Formula; Case; Theory; Mean Bader charge on Y atoms [e]; Mean Bader charge on Zr atoms [e]; Mean Bader charge on O atoms [e]
ZrO2 + 12.5 at.% Y (cation basis), orthorhombic Pbca, antipolar, with 3.12% of O sites empty to balance the dopant charge; in-plane lattice fixed to the polar phase's (001) plane at +2% biaxial strain, most stable orientation of this phase, one Zr28Y4O62 special quasirandom structure; r2SCAN+rVV10; 2.25; 2.68; -1.36